Computed values

Compound & Space group & Theory & Computed energy gap [eV] \\
\hline
trigonal Zr₂TiCN₂ & P3m1, #156 & MGGAC & 0.00 \\